Formula  System  Method  Remark  Result
Al–Sb bond oxidation in Al(OH)₂(H₂O)-SbH₂ (AlSb cluster model) by aqueous Br₂  3 further explicit waters, etchant at 1 mol/L, one-step oxidation  ωB97M-V/SMD//B3LYP-D4  this method missed its lab check; the metal has fewer neighbors than in many solids, so may react far more easily than its film; the metal may hold too few waters; ωB97M-V's barriers on metals are below measured ones  ΔG‡(25 °C, largest rise from reactants or any earlier minimum) 28.7 kJ mol⁻¹; log10 of the per-bond transition state theory rate in s⁻¹ at 25 °C in 1 M etchant 7.8
the aqueous cleavage of the Hf-O bond of Hf(OH)3-OHf(OH)3 (a cluster model of HfO2) by HF2⁻ with NH4⁺  3 further explicit waters, etchant at 1 mol/L, its parts already together, a path on which the metal first binds the new group  ωB97M-V/SMD//B3LYP-D4  this method missed its lab check; the metal has fewer neighbors than in many solids, so may react far more easily than its film; the metal may hold too few waters; ωB97M-V's barriers on metals are below measured ones; forms with a further bridge, which can be much lower, were left out  largest free energy barrier at 25 °C measured from the reactants or any preceding on- or off-pathway minimum 87.1 kJ mol⁻¹; log10 of the pseudo-first-order Eyring rate constant per bond in s⁻¹ at 25 °C and 1 mol/L preassociated etchant -2.5
the aqueous cleavage of the Ge-H bond of Ge(SiH3)3-H (a cluster model of SiGe) by HF2⁻  3 further explicit waters, etchant at 1 mol/L, direct path with no adduct  LC-ωPBE-D3(BJ)/SMD//B3LYP-D4  this method missed its lab check; ωB97M-V's barriers for Ge and SiGe are far above those from measured etch rates  ΔG‡(25 °C, largest rise from reactants or any earlier minimum) 147.9 kJ mol⁻¹; log10 of the per-bond transition state theory rate in s⁻¹ at 25 °C in 1 M etchant -13.1
acid hydrolysis of the Si–C bond in Si(OH)₃-CH(SiH₃)₂ (a cluster model of SiC or SiCO) by H₃O⁺ in aqueous solution  3 further explicit waters, etchant at 1 mol/L, dissociative path  PBE0-D3(BJ)/SMD//B3LYP-D4  this method missed its lab check; probably too high, as the hydronium must stay beside the bond  ΔG‡(25 °C, largest rise from reactants or any earlier minimum) 167.4 kJ mol⁻¹; log10 of the per-bond transition state theory rate in s⁻¹ at 25 °C in 1 M etchant -16.5
the aqueous cleavage of the B-O bond of B(OH)2-OB(OH)2 (a cluster model of B2O3) by H3PO4  3 further explicit waters, etchant at 1 mol/L, associative path  LC-ωPBE-D3(BJ)/SMD//B3LYP-D4  this method missed its lab check  ΔG‡(25 °C, largest rise from reactants or any earlier minimum) 49.2 kJ mol⁻¹; log10 of the per-bond transition state theory rate in s⁻¹ at 25 °C in 1 M etchant 4.2
breaking of the Al-Sb bond in a cluster model of AlSb, Al(OH)₂(H₂O)-SbH₂, on reaction with HBr in the aqueous phase  3 further explicit waters, etchant at 1 mol/L, its parts already together, an alternative to the lowest path found, direct path with no adduct  LC-ωPBE-D3(BJ)/SMD//B3LYP-D4  this method missed its lab check; the metal has fewer neighbors than in many solids, so may react far more easily than its film; the metal may hold too few waters; ωB97M-V's barriers on metals are below measured ones  ΔG‡(25 °C, largest rise from reactants or any earlier minimum) 46.4 kJ mol⁻¹
aqueous cleavage of the Si-Si bond of SiH2(OH)-SiH2PH2 (a cluster model of phosphorus-doped silicon) by HF2⁻  3 further explicit waters, etchant at 1 mol/L, associative path  PBE0-D3(BJ)/SMD//B3LYP-D4  this method missed its lab check  ΔG‡(25 °C, largest rise from reactants or any earlier minimum) 68.6 kJ mol⁻¹; log10 of the per-bond transition state theory rate in s⁻¹ at 25 °C in 1 M etchant 0.8
aqueous cleavage of the Ge-F bond of [GeF5-F]²⁻ by water (helped by HF)  3 further explicit waters, etchant at 1 mol/L, an alternative to the lowest path found, dissociative path  ωB97M-V/C-PCM//B3LYP-D4  this method missed its lab check; continuum solvation is poor at so high a charge  ΔG‡(25 °C, largest rise from reactants or any earlier minimum) 87.5 kJ mol⁻¹
the aqueous cleavage of the Si-N bond of Si(NH2)3-NHSi(CH3)3 (a cluster model of SiCN) by water (helped by H3PO4)  3 further explicit waters, etchant at 1 mol/L, an alternative to the lowest path found, associative path  r2SCAN-D4/SMD//B3LYP-D4  this method missed its lab check; ωB97M-V's Si-N barriers are far below those from measured etch rates  ΔG‡(25 °C, largest rise from reactants or any earlier minimum) 91.7 kJ mol⁻¹
the aqueous cleavage of the Si-O bond of Si(C2H5)(OH)2-OSiH3 (a cluster model of a low-k film or a silane's monolayer) by H3PO4  3 further explicit waters, etchant at 1 mol/L, an alternative to the lowest path found, associative path  LC-ωPBE-D3(BJ)/SMD//B3LYP-D4  this method missed its lab check  ΔG‡(25 °C, largest rise from reactants or any earlier minimum) 83.7 kJ mol⁻¹
the aqueous oxidation of the Ga-As bond of Ga(OH)2(H2O)-AsH2 (a cluster model of GaAs) by H2O2  4 further explicit waters, etchant at 1 mol/L, an alternative to the lowest path found, multistep oxidation  LC-ωPBE-D3(BJ)/SMD//B3LYP-D4  this method missed its lab check; the metal has fewer neighbors than in many solids, so may react far more easily than its film; the metal may hold too few waters; ωB97M-V's barriers on metals are below measured ones  ΔG‡(25 °C, largest rise from reactants or any earlier minimum) 129.1 kJ mol⁻¹
F⁻-mediated splitting of GeH(GeH₃)(SiH₃)-SiH₃ (SiGe model cluster) at its Ge–Si bond under aqueous conditions  3 further explicit waters, etchant at 1 mol/L, direct path with no adduct  LC-ωPBE-D3(BJ)/SMD//B3LYP-D4  this method missed its lab check; ωB97M-V's barriers for Ge and SiGe are far above those from measured etch rates  ΔG‡(25 °C, largest rise from reactants or any earlier minimum) 193.8 kJ mol⁻¹; log10 of the per-bond transition state theory rate in s⁻¹ at 25 °C in 1 M etchant -21.2
aqueous Ge-Si scission with HF₂⁻ as the etching species (GeH₂(OH)-SiH₃ cluster for SiGe)  3 further explicit waters, etchant at 1 mol/L, an alternative to the lowest path found, associative path  ωB97M-V/C-PCM//B3LYP-D4  this method missed its lab check; ωB97M-V's barriers for Ge and SiGe are far above those from measured etch rates  ΔG‡(25 °C, largest rise from reactants or any earlier minimum) 144.6 kJ mol⁻¹
wet-etch step in which aqueous OH⁻ breaks the Ge-H bond of SiGe (modeled as the cluster Ge(SiH₃)(OH)₂-H)  3 further explicit waters, etchant at 1 mol/L, an alternative to the lowest path found, associative path  DLPNO-CCSD(T)/CBS//B3LYP-D4 plus ωB97M-V/SMD solvation  this method missed its lab check; ωB97M-V's barriers for Ge and SiGe are far above those from measured etch rates  ΔG‡(25 °C, largest rise from reactants or any earlier minimum) 108.8 kJ mol⁻¹
Si-N bond-breaking reaction between the SiON model cluster Si(OSiH₃)₂(NH₂)-NHSiH₃ and water in aqueous solution  3 further explicit waters, in pure water, associative path  ωB97M-V/C-PCM//B3LYP-D4  this method missed its lab check; ωB97M-V's Si-N barriers are far below those from measured etch rates  ΔG‡(25 °C, largest rise from reactants or any earlier minimum) 93.7 kJ mol⁻¹; log10(k_Eyring/s⁻¹) per bond at 25 °C in pure water -3.6
the aqueous cleavage of the Si-O bond of Si(OSiH3)2(CH3)-OSiH3 (a cluster model of a low-k organosilicate) by water (helped by H3PO4)  3 further explicit waters, etchant at 1 mol/L, associative path  PBE0-D3(BJ)/SMD//B3LYP-D4  this method missed its lab check  ΔG‡(25 °C, largest rise from reactants or any earlier minimum) 106.6 kJ mol⁻¹; log10 of the per-bond transition state theory rate in s⁻¹ at 25 °C in 1 M etchant -5.9